DFT results

HSE predicts that C3Ge3SiSn3 (Cm) has an energy of formation of 0.61 eV per atom.